Computed values

| compound | symmetry | system | method | remark | result | experiment |
|---|---|---|---|---|---|---|
| TaN | I4_1md | - | HSE06@PBE | - | calculated E_gap 1.00 eV | TaN (ε, hexagonal, P-62m): band gap = 0 eV (a metal, no gap) |
| La2CuSi3 | P-6m2 | Ba substituting for La, 1 in 8 | GGA-PBEsol | - | average DOS within approximately ±0.4 eV of the Fermi level 0.549 states/eV per atom | - |
| Sc3In2N5 | Immm | (010) surface, 9.1 Å film | RPBE | doubtful: it includes the strain energy of another functional's geometry | E_surf 0.63 J m-2 | - |
| Sn2GeSi | P3m1 | neutral point defect V_Sn (site 3 of 4), 32 atoms per supercell | r²SCAN | - | average DOS within approximately ±0.4 eV of the Fermi level 0.224 states/eV per atom | - |
| zinc-blende HgTe | - | (110) surface plane, t_film = 4.6 Å | PW91 | - | VBM depth below vacuum 4.96 eV | HgTe (F-43m): ionisation energy = 5.5 eV (photoelectric threshold) |
| ZnO | - | (10-10)-cut slab, ca. 8 Å thick, outermost oxygen exchanged for selenium | GGA-PBEsol | - | average DOS within approximately ±0.2 eV of the Fermi level 0.141 states/eV per atom | - |
| RhGe | P6_3mc | - | LDA | - | average DOS within approximately ±0.4 eV of the Fermi level 0.554 states/eV per atom | - |
| ordered Si0.5Ge2.5N4 | Pm | cerium on the germanium site (site 3 of 5), dopant: Ce, 10% | r2SCANh | - | calculated largest Eg near the Fermi energy 2.591 eV; calculated ε(lowest unoccupied) − ε(highest occupied) 2.591 eV | - |
| Ta4BC | P4/mcc | point defect Mo_Ta, 1 of 16 replaced | r2SCAN+SOC | doubtful: the cells may differ in a second way, such as a distortion that only some of them made, so their differences needn't come from the stated change | average DOS within approximately ±0.4 eV of the Fermi level 0.410 states/eV per atom | - |
| CdMg3 | P6_3/mmc | (0001) surface plane, t_film = 5.1 Å | GGA-PBEsol | doubtful | total DOS at the Fermi energy 0.468 states/eV per atom | - |
| Cd2Au3 | C2/m | (001) surface plane, t_film = 14.2 Å | GGA-PBE | - | average DOS within approximately ±0.2 eV of the Fermi level 0.259 states/eV per atom | - |
| LaNi2P2 | I4/mmm | (100) surface, 6.0 Å film | r²SCAN | doubtful: it includes the strain energy of another functional's geometry | E_surf 1.41 J m-2 | - |
| IrSi2 | Fm-3m | (111) surface plane, t_film = 6.6 Å | GGA-PBEsol | - | average DOS within approximately ±0.2 eV of the Fermi level 0.501 states/eV per atom | - |
| AlAs | - | (110)-cut slab, ca. 10 Å thick, outermost arsenic exchanged for phosphorus | GGA-PBE | - | E_vac − E_CBM 4.58 eV | - |
| Na2ClBr | R-3m | (11-20) surface plane, t_film = 11.9 Å | HSE06@PBE | - | calculated Eg (direct) 5.257 eV | - |
| Ta2WMo2 | Fmmm | (010) surface, 9.1 Å film | GGA-PBEsol | - | E_surf 2.97 J m-2 | - |
| TiSi | Cmmm | (010) surface plane, t_film = 10.5 Å | vdW-DF-cx | - | average DOS within approximately ±0.2 eV of the Fermi level 0.704 states/eV per atom | - |
| KCaCO3F | P-6m2 | (11-20) surface, 7.7 Å film | GGA-PBE | - | ⟨dNN⟩ 1.784 Å; slab thickness d between the centres of the outermost atoms 7.257 Å; minimum interatomic distance 1.270 Å | - |
| CoFe | P-6m2 | (11-20) surface, 6.2 Å film | r²SCAN | - | average DOS within approximately ±0.2 eV of the Fermi level 0.675 states/eV per atom; largest on-site spin moment 3.081 μB | - |
| Al3Cu4 | R-3m | (11-20) surface plane, t_film = 6.7 Å | EAM (force field) | - | E_surf 1.36 J m-2 | - |
| wolframite InTaO4 | P2/c | (001) surface, 7.8 Å film | GGA-PBE | - | calculated E_gap 2.47 eV | - |
| AuPt3La2Si4 | Amm2 | - | SCAN | - | average DOS within approximately ±0.4 eV of the Fermi level 0.361 states/eV per atom | - |
| NiCu | Pm-3m | (110) surface, 5.9 Å film | GGA-PBEsol | - | work function Φ 5.15 eV | - |
| R8 Ge | R-3 | - | r²SCAN | - | average DOS within approximately ±0.4 eV of the Fermi level 0.092 states/eV per atom | - |